DFT results

- Pb4SnS5 (11-20) (space group R-3m), 4.2 Å film: PBEsol surface energy 0.24 J/m²
- LaMoO4 (010) (space group C2/c), 17.2 Å film: PET-OMat-S (machine-learned potential) surface energy 0.55 J/m²
- IrPd3 (space group I4/mmm), (100) surface, 5.8 Å film: HSE06 (remark: doubtful: it includes the strain energy of another functional's geometry) surface energy 1.89 J/m²
- ScZrPtPd (space group F-43m), (110) surface, 7.0 Å film: HSE06 (remark: doubtful: it includes the strain energy of another functional's geometry) surface energy 1.27 J/m²